First-principles data

## fergusonite LuNbO4 in C2/c, point defect Mn(Nb), 1 in 4
mTASK results
total spin magnetic moment of the cell: 2 μ_B
highest spin moment of any atom: 2.085 μ_B

## SnAl4O7 in Pmn21, Bi substituting for Sn, 1 in 4
GGA-PBEsol results
total spin magnetic moment of the cell: 1 μ_B

## Cs2PaF7 in C2/c, neutral F vacancy (site 1 of 4), 40-atom cell
r²SCAN results
total spin magnetic moment of the cell: 1 μ_B
highest spin moment of any atom: 0.525 μ_B

## Ba3Rh2BiO9 in P-3m1, point defect O(i)⁰, 30-atom cell
GGA-PBEsol results
remark: doubtful: the moment doesn't fit the electron count, so bands are partly filled on this k-mesh
total spin magnetic moment of the cell: 4.403 μ_B
highest spin moment of any atom: 0.757 μ_B

## LiAlSi2O6 in C222, Ge substituting for Al, 1 in 4
optB88-vdW results
total spin magnetic moment of the cell: 1 μ_B
highest spin moment of any atom: 0.332 μ_B

## A-type Y2O3, point defect Cd(Y), 1 in 18
r2SCAN+D3(BJ) results
total spin magnetic moment of the cell: 0.992 μ_B
highest spin moment of any atom: 0.138 μ_B

## InAl3P3Sb in R3m, neutral Al vacancy (next to 1 P and 3 Sb), 32-atom cell
vdW-DF2 results
remark: doubtful
total spin magnetic moment of the cell: 1.021 μ_B

## Mg7ZnO8 in P4/mmm, point defect v(Mg)⁰ (site 4 of 4), 32-atom cell
r²SCAN results
total spin magnetic moment of the cell: 2 μ_B
highest spin moment of any atom: 0.203 μ_B

## In5Ga2P3As4 in Cm, point defect v(As)⁰ (site 2 of 4), 42-atom cell
TM results
remark: doubtful: the moment doesn't fit the electron count, so bands are partly filled on this k-mesh
total spin magnetic moment of the cell: 0.556 μ_B
highest spin moment of any atom: 0.065 μ_B

## rhombohedral BiFeO3 in R3c, V substituting for Bi, 1 in 8
r2SCAN+rVV10 results
total spin magnetic moment of the cell: 2 μ_B
highest spin moment of any atom: 3.863 μ_B

## BSF in P21/m, neutral F vacancy, 24-atom cell
TASK results
total spin magnetic moment of the cell: 1 μ_B
highest spin moment of any atom: 0.448 μ_B

## Al6C3N2 in R-3m, point defect Fe(Al) (next to 3 C), 1 in 24
GGA-PBEsol results
remark: doubtful: the moment doesn't fit the electron count, so bands are partly filled on this k-mesh
total spin magnetic moment of the cell: 3.889 μ_B
highest spin moment of any atom: 2.603 μ_B

## L12 Pt3Sn in Pm-3m, Re substituting for Sn, 1 in 8
HSE06 results
remark: doubtful
total spin magnetic moment of the cell: 2.717 μ_B

## In7P6Sb in R3m, point defect v(P)⁰ (site 2 of 6), 42-atom cell
r²SCAN results
remark: doubtful: the moment doesn't fit the electron count, so bands are partly filled on this k-mesh
total spin magnetic moment of the cell: 0.625 μ_B
highest spin moment of any atom: 0.063 μ_B

## chalcopyrite CuAlS2, point defect Te(Al), 1 in 8
r²SCAN results
remark: doubtful
total spin magnetic moment of the cell: 0.333 μ_B
highest spin moment of any atom: 0.077 μ_B

## KAg3ZrSe4 in P-43m, point defect Cd(Ag), 8.33% Cd
HSE06 results
remark: doubtful
total spin magnetic moment of the cell: 1 μ_B
highest spin moment of any atom: 0.085 μ_B

## CaLa2RuO6 in P21/c, point defect Ag(Ca), 1 in 4
optB88-vdW results
total spin magnetic moment of the cell: 9 μ_B
highest spin moment of any atom: 1.570 μ_B

## Ga4SeS3 in P-6m2, Pb substituting for Ga (site 4 of 4), 1 in 24
r2SCAN+D3(BJ) results
total spin magnetic moment of the cell: 1 μ_B
highest spin moment of any atom: 0.132 μ_B

## SrGeV2O8 in P-3, point defect Va(V)⁰, 36-atom cell
MS1 results
total spin magnetic moment of the cell: 0.999 μ_B
highest spin moment of any atom: 0.519 μ_B

## hexagonal WO3 in P6/mmm, Ti substituting for W, 11.1% Ti
N12 results
total spin magnetic moment of the cell: 0.000 μ_B
highest spin moment of any atom: 0.000 μ_B

## Al4P3As in Pmm2, point defect Ge(Al) (next to 4 P), 1 in 16
r2SCAN+rVV10 results
remark: doubtful: the moment doesn't fit the electron count, so bands are partly filled on this k-mesh
total spin magnetic moment of the cell: 0.731 μ_B
highest spin moment of any atom: 0.101 μ_B

## LaNbO4 in I41/a, Ce substituting for La, 25% Ce
PBE0-1/3 results
total spin magnetic moment of the cell: 1 μ_B
highest spin moment of any atom: 0.954 μ_B

## Ba2RuInO6 in Fm-3m, point defect P(O), 1 in 18
r2SCAN+D3(BJ) results
remark: not the ground state
total spin magnetic moment of the cell: 8 μ_B
highest spin moment of any atom: 1.734 μ_B

## delafossite AgInO2 in R-3m, point defect Cr(Ag), 14.3% Cr
GGA-PBEsol results
remark: doubtful: the moment doesn't fit the electron count, so bands are partly filled on this k-mesh
total spin magnetic moment of the cell: 4.793 μ_B
highest spin moment of any atom: 3.256 μ_B

## BaLaNiRuO6 in I-4, point defect Ga(Ru), 1 in 4
BEEF-vdW results
total spin magnetic moment of the cell: 14.96 μ_B
highest spin moment of any atom: 1.932 μ_B

## wurtzite-stannite Ag2HgSnSe4, point defect Mo(Ag), 1 in 8
GGA-PBEsol results
total spin magnetic moment of the cell: 1 μ_B
highest spin moment of any atom: 0.518 μ_B

## BiRhF6 in R-3, point defect Hf(Bi), 1 in 4
LDA results
total spin magnetic moment of the cell: 1 μ_B
highest spin moment of any atom: 0.258 μ_B

## matlockite-type BaFI in P4/nmm, point defect S(I), 12.5% S
optB88-vdW results
total spin magnetic moment of the cell: 1 μ_B
highest spin moment of any atom: 0.804 μ_B

## CaTi2O4 in Cmcm, point defect Mn(Ti), 1 in 12
HISS results
total spin magnetic moment of the cell: 3 μ_B
highest spin moment of any atom: 4.307 μ_B

## Cd2Hg2SeTe3 in Amm2, point defect Te(Cd)⁰ (next to 2 Se and 2 Te), 32-atom cell
TPSS results
total spin magnetic moment of the cell: 2 μ_B
highest spin moment of any atom: 0.565 μ_B

## Y2GeO5 in C2/c, point defect Co(Ge), 1 in 4
r2SCAN+rVV10 results
total spin magnetic moment of the cell: 5 μ_B
highest spin moment of any atom: 3.063 μ_B

## Ba3Sc2Bi4 in C2/m, point defect v(Bi)⁰ (6-fold site), 27-atom cell
r2SCAN+rVV10 results
total spin magnetic moment of the cell: 3 μ_B
highest spin moment of any atom: 0.774 μ_B